First-principles data

Li4NCl (space group R-3m) was studied in r²SCAN, where its mean atomic volume equals 12.5 Å^3/atom.